Calculated properties

K3Zr(SO4)F5·H2O [P21/c], (021) surface, ending in K over H, from the bulk band edges / DFT-HSE06 / conduction band minimum below the vacuum level: 0.51 eV
Ca5Pt2 [C2/c], Ca vacancy migration, path: the easiest that leads in all three directions / r²SCAN on a learned potential's paths / E_m (3D): 0.60 eV
GaTi8N4 [I4/m], (110) surface, ending in half a plane of Ga over Ti / DFT-r2SCAN / shift of the outer Ga atoms toward the vacuum, relative to the slab midplane: -0.31 Å
ordered Cd0.25Zn0.75O [Pmn2_1], Cd vacancy defect / r²SCAN with HSE06 band edges / number of unpaired electrons in the -1 charge state: 1 / number of unpaired electrons in the -2 charge state: 0.00